First-principles data

Q: What does r2SCAN give for Li6MoN4 (P4_2/nmc)?
A: The valence-band hole effective mass within the ab plane is 1.2 m_e and the hole effective mass along [001] is 8.4 m_e.

Q: What does r2SCAN+rVV10 give for AgSeS5 (P-1)?
A: The hole mass mh at 3 degrees from [110] is 0.53 m_e, the hole mass mh at 13 degrees from [101] is 4.5 m_e and the hole mass mh at 10 degrees from [1−1−1] is 6.7 m_e.

Task: estimate the r2SCAN+rVV10 result for BaPbBr4 (P4/mmm).
Answer: valence-band hole effective mass within the ab plane 1.0 m_e and hole effective mass along [001] 1.9 m_e

Q: What does r2SCAN+U give for MgCoSi2O6 (C2/c)?
A: The hole effective mass along [001] is 4.5 m_e and the effective hole mass parallel to b is 48 m_e.